{"formula": "Mg4ZnO5", "sg": "C2/m", "xc": "r2SCAN", "net moment [μB/atom]": 0.0}
{"formula": "Rb2Nb2O5S", "sg": "#99", "xc": "r²SCAN+rVV10", "net moment [μB/atom]": 0.0}
{"formula": "AsS2BrF6", "sg": "#1", "xc": "r²SCAN+D4", "net moment [μB/atom]": 0.0}
{"formula": "NaLi5(CO3)3", "sg": "#6", "xc": "HSE06", "net moment [μB/atom]": 0.0}